4H-SiC, hydrogen-phosphorus pair (H_i–P_Si), hexagonal Si site, spin moment 1 μB in charge state +1 and 0 μB in charge state 0, metastable in charge state 0; r²SCAN + one-dimensional multiphonon theory with HSE06 coupling (remark: one charge is never the lowest (negative U); other routes probably dominate; such values missed their lab check badly, and real capture can be far faster); direct multiphonon capture cross-section at 300 K (electron capture at charge +1): 7.7e-19 cm²; direct multiphonon capture cross-section at 300 K (hole capture at charge 0): 2.4e-19 cm²
Sb_6 on TiN(111) with the next N plane completely substituted by NH groups, lowest-energy geometry found, no chemical reaction with the support; r²SCAN+rVV10 (remark: this method missed its lab check; an idealized termination); binding energy per atom against isolated adatoms (positive if bound): 2.03 eV; energy to detach one atom as an isolated adatom: 2.12 eV; binding energy per atom against free atoms (positive if bound): 2.40 eV; energy to split into adsorbed clusters of 4 and 2 atoms: 1.26 eV; energy to split into adsorbed clusters of 3 and 3 atoms: 1.87 eV
Ru(0001) slab with an ordered (2×2) overlayer of O adatoms in threefold hcp positions (¼ monolayer), surface Ru atom (bonded to 9 Ru, and to Si of the adsorbate; 1.2 Å below the adsorbate-free surface's top heavy atom) beside reacted SiCl4 (split into Cl2Si (on O and Ru) and 2 × Cl (on Ru)), adsorbed at a surface density of 0.99 × 10¹⁴ per cm²; r²SCAN+rVV10 (remark: other products may be lower); shortest bond length Ru-Ru: 2.55 Å; longest bond length Ru-Ru: 2.81 Å; bond length Ru-Si (to the adsorbate): 2.32 Å
the first transition state in the aqueous cleavage of the Si-N bond of Si(NHSiH3)(NH2)2-NHSiH3 (a cluster model of silicon nitride) by H3PO4, 3 further explicit waters, etchant at 1 mol/L, associative path; at this point: Si-O forms; B3LYP-D4/C-PCM; Si-N distance (bond to the leaving group): 1.709 Å; magnitude of the imaginary frequency: 84 cm-1; Si-O distance (forming bond): 2.277 Å; angle between the forming bond and the bond to the leaving group: 79 degrees
NH3 binding to [Cr(NH3)(H2O)5]³⁺ in water (giving [Cr(NH3)2(H2O)4]³⁺ + H2O); LC-ωPBE-D3(BJ)/SMD//B3LYP-D4 with no outer waters (remark: the same calculation in ωB97M-V/SMD missed its lab check; the method's mean absolute error on like measurements is 8.8 log units); log10 of the binding constant at 25 °C: 8.3
c-In2O3, sulfur replacing oxygen (S_O), charge state +2; r2SCAN (remark: such values missed their lab check, which had only other elements); initial-state In 3d binding-energy shift from the perfect crystal (one atom 2.4 Å from the defect's centre): 1.22 eV; initial-state In 3d binding-energy shift from the perfect crystal (one atom 2.6 Å from the defect's centre, the lower in value of 2 sorts there): 0.82 eV; initial-state In 3d binding-energy shift from the perfect crystal (one atom 2.6 Å from the defect's centre, the higher in value of 2 sorts there): 0.93 eV; initial-state In 3d binding-energy shift from the perfect crystal (one atom 3.3 Å from the defect's centre, the lower in value of 2 sorts there): 0.79 eV; initial-state In 3d binding-energy shift from the perfect crystal (one atom 3.3 Å from the defect's centre, the higher in value of 2 sorts there): 1.05 eV; initial-state In 3d binding-energy shift from the perfect crystal (one atom 3.4 Å from the defect's centre): 0.71 eV
amorphous WO3 with 4.1 OH per nm² (a model of tungsten's native oxide), reaction HfCp(NMe2)3 → Hf(C5H5)(NMe2)2* + NMe2* (HfCp(NMe2)3 = (cyclopentadienyl)tris(dimethylamido)hafnium), 1.46 nm² cell, gas at 10 Pa; transition-state theory on HSE06-D3(BJ)//r²SCAN+rVV10 (remark: r2SCAN+rVV10 missed its lab check on sticking probabilities; one patch of a glass that a learned potential made; with estimated vibrations); log10 of the rate constant of the reaction from the adsorbed state in s⁻¹ (250 °C): 12.0
a shorted capacitor of polar (Pca21) ZrO2 (001) between SrO-ended SrVO3(001) electrodes, 8 cation planes thick, cubic perovskite SrVO3 strained to fit the film, abrupt single-domain model, polarization counted from cubic fluorite; spin-polarized r²SCAN+rVV10 on geometries relaxed without spin (remark: the same calculation in r2SCAN+rVV10 missed its lab check; the electrode is strained by up to 6.3%; sensitive to spin; includes any change in the interface's bonding); change in the electron barrier on polarization switching (pointing away from the electrode minus toward it): -0.28 eV
Na2Si2O5 (amorphous), reaction Si-O + H2O → Si-OH + H-O of one molecule with one Si-O bond, single site picked for low TS energy, d(Si–O) = 1.57 Å, attacked Si coordination 4 O, leaving O coordination 1 Si + 3 Na, angles to the bond at that O = 119°, 119°, 120°; r²SCAN+rVV10 (remark: a learned potential made the glass); calculated gap of the cell at Γ (before the molecule comes): 4.05 eV; calculated gap of the cell at Γ (with the molecule beside it, before it reacts): 4.02 eV
methylated amorphous SiO2 as a model for SiOCH, with 2.8 Si–CH3 nm⁻² and 1.4 OH nm⁻², reaction O-H* + Si(nBu)(OH)3 → O-Si(nBu)(OH)2* + H2O (Si(nBu)(OH)3 = butyltrihydroxysilane), 1.45 nm² supercell, gas pressure 10 Pa; transition-state theory on ωB97M-V//r²SCAN+rVV10 (remark: r2SCAN+rVV10 missed its lab check on sticking probabilities; one patch of a glass that a learned potential made; the slab may have a lower form; with estimated vibrations); log10 of the net rate per site in s⁻¹, ignoring competing reactions (150 °C): -6.8; log10 of the net rate per site in s⁻¹, ignoring competing reactions (250 °C): -6.1; log10 of the net rate per site in s⁻¹, ignoring competing reactions (350 °C): -5.7; log10 of the net rate per site in s⁻¹, ignoring competing reactions (450 °C): -5.3
wurtzite AlN with 16.7% Sc on the cation sublattice, (0001)-oriented film at 0% epitaxial strain, biaxial, one Al40Sc8N48 special quasirandom structure, uniform switching through the hexagonal layered (h-BN-type) phase; r²SCAN+rVV10; spontaneous polarization (half the charge switched along c): 123.5 μC/cm²; mean travel of the anions relative to the cations: 1.128 Å; effective charge of an anion over its travel: -2.99 e
gas-phase reaction SiMeCl3 + HF → SiFCl3 + CH4; transition-state theory on ωB97M(2)//PBE0-D3(BJ) (remark: not checked against measurements; the barrier from the reactants' complex may be much higher); log10 of the rate per molecule in s⁻¹ under 100 Pa of the co-reactant (200 °C): -17.1; log10 of the rate per molecule in s⁻¹ under 100 Pa of the co-reactant (300 °C): -13.7; log10 of the rate per molecule in s⁻¹ under 100 Pa of the co-reactant (400 °C): -11.3
gas-phase reaction GaMe2(OEt) → GaMe(OEt) + Me; PBE0-D3(BJ) (remark: not checked against measurements); bond dissociation enthalpy at 298 K: 303.6 kJ/mol; reaction entropy at 298 K and 1 bar: 162 J/(mol K)
hydrogenated amorphous silicon carbon nitride (SiCN:H) with 39 at.% H (model composition Si36N22C28H54), reaction Si-N + HBr → Si-Br + H-N of one molecule with one Si-N bond, single site picked for low TS energy, d(Si–N) = 1.76 Å, attacked Si coordination 1 H + 1 N + 2 C, leaving N coordination 3 Si, ∠Si–N–Si = 112° and 128° from that bond; PBE0-D3(BJ) on r²SCAN+rVV10 geometries (remark: the glass is a bond-switching model); calculated gap of the cell at Γ (before the molecule comes): 5.67 eV; calculated gap of the cell at Γ (in the product): 5.59 eV
gas-phase dissociative electron attachment e⁻ + Hnacnac → CH3NC(CH3)CHC(CH3)NH⁻ + CH3, parent molecule: N,N'-dimethyl-2,4-pentanediimine (enamine); B2GP-PLYP-D3(BJ)//ωB97X-D3(BJ) (remark: not checked against measurements); thermochemical threshold energy at 0 K: 1.22 eV
Si0.5Ge0.5(100)-(2×1) with H-capped dimers (one H per dimer atom) and adsorbed Cr(CO)6, not dissociated, surface concentration 0.82E14 cm-2; ωB97M-V//r²SCAN+rVV10 (remark: not checked against measurements; one random arrangement of the alloy); adsorption energy (negative if bound): -0.50 eV
product complex of the gas-phase protolysis Ir(acac)(cod) + HCl → Ir(cod)Cl + Hacac, singlet; Hacac: acetylacetone (enol), acac: acetylacetonate, cod: 1,5-cyclooctadiene; PW6B95-D3(BJ)//ωB97X-D3(BJ) (remark: not checked against measurements); enthalpy at 298 K relative to the separated reactants: -44.1 kJ/mol
bare W(110), reaction imidazole → N2C3H3* + H* (by N-H scission), 1.13 nm² cell; rev-vdW-DF2//r²SCAN+rVV10 (remark: not checked against measurements); reaction energy (from the separated reactants to the adsorbed products, with the surface annealed): -2.73 eV
IrCp(CO) adsorbed on Si-terminated IrSi(011) (axes b < a < c); rev-vdW-DF2 (remark: this method missed its lab check; some starts fell apart, so it may be short-lived); formation energy (against Ir(s), CH4(g), H2O(g) and H2(g)): 6.46 eV
pair of neutral Co and Ni atoms in vacuum, collision: head-on, energy: CM frame, electronic state: lowest found; scalar-relativistic PBE0 (remark: not checked against measurements); distance of closest approach (at 1 eV): 1.673 Å; distance of closest approach (at 3 eV): 1.556 Å; distance of closest approach (at 10 eV): 1.367 Å; distance of closest approach (at 30 eV): 1.162 Å; distance of closest approach (at 100 eV): 0.933 Å; distance of closest approach (at 300 eV): 0.721 Å
ligand exchange [Ti(OH)4(H2O)2] + C2H4O3 → [Ti(C2H3O3)(OH)3(H2O)] + 2 H2O in water, ligand, in any protonation state: glycolate; r²SCAN-D4/SMD//B3LYP-D4 with 12 explicit outer waters (remark: not checked against measurements, and ωB97M-V/SMD's mean absolute error on binding constants is 1.8 log units); log10 of the equilibrium constant at 25 °C: 11.2
adsorbate-free Si(100) with buckled Si-Si dimers in a p(2×2) arrangement, C atom (bonded to O and Cr, and to Si of the surface) of intact adsorbed Cr(CO)6, adsorbed at a surface density of 0.85 × 10¹⁴ per cm²; HSE06 ΔSCF on r²SCAN+rVV10 geometries (remark: its lab check passed, but had no case like this; less sure, as electrons probably drifted into a level that the hole pulls down); core-level C 1s binding energy (from the vacuum level of the adsorbate-free surface, calibrated to one measured line): 290.88 eV
the reaction MoO(NH3)* → MoO(NH2)* + H* on Mo/N-terminated β-Mo2N(001); RPBE//rev-vdW-DF2 (remark: this method puts whole depositions too far uphill); reaction energy (each species adsorbed separately): -0.99 eV
ring-to-chain isomerization of adsorbed C6 on Si-terminated Mo3Si(110), chain-C6: a chain of bare carbon atoms, ring-C6: a ring of bare carbon atoms; rev-vdW-DF2 (remark: this method missed its lab check); activation barrier from the adsorbed reactant: 0.71 eV